Simulation summary

Ti2NiAg [P4/mmm], on the lattice of Sc2NiAg | DFT-r2SCAN | net magnetic moment 0.72 μB/atom
K₂FeGeTe₄ [I4̄2m, no. 121], under uniaxial strain of +1% in the [001] direction | DFT-r2SCAN | volume 33.1 Å³/atom